{"formula": "copper zinc molybdenum oxide CuZnMo2O8", "sg": "P1", "xc": "r²SCAN+U", "formation energy from the elements [eV/atom]": -1.71}
{"formula": "actinium copper ruthenium oxide Ac2CuRuO6", "sg": "I4/m", "xc": "r²SCAN+U", "formation energy from the elements [eV/atom]": -2.47}
{"formula": "Br4 Cl2 Np1 Rb2", "sg": "C2/m", "xc": "r²SCAN+U", "formation energy from the elements [eV/atom]": -1.98}
{"formula": "K-Yb-Bi compound KYbBi", "sg": "P4/nmm", "xc": "r²SCAN+rVV10", "formation energy from the elements [eV/atom]": -0.79}
{"formula": "MgIr2Zn", "sg": "C2/m", "xc": "r2SCAN", "formation energy from the elements [eV/atom]": -0.26}
{"formula": "rubidium cerium thorium sulfide Rb3Ce2ThS6", "sg": "C2/m", "xc": "r²SCAN+rVV10", "formation energy from the elements [eV/atom]": -2.06}
{"formula": "barium ruthenium oxide Ba2RuO3", "sg": "Immm", "xc": "r2SCAN", "formation energy from the elements [eV/atom]": -2.17}
{"formula": "ordered CaGa0.5Al3.5", "sg": "P4mm", "xc": "r2SCAN", "formation energy from the elements [eV/atom]": -0.27}
{"formula": "SrCPH6I3", "sg": "Pm", "xc": "r2SCAN", "formation energy from the elements [eV/atom]": -0.64}
{"formula": "Sc-Cu-Ga compound Sc3Cu2Ga", "sg": "P-3m1", "xc": "r2SCAN", "formation energy from the elements [eV/atom]": -0.41}
{"formula": "CrNbO4", "sg": "P2/c", "xc": "r²SCAN+U", "formation energy from the elements [eV/atom]": -2.76}
{"formula": "rutile FeF2", "measured": "formation enthalpy = -711.3 kJ/mol (298 K)", "xc": "r²SCAN+U", "formation energy from the elements [eV/atom]": -2.54}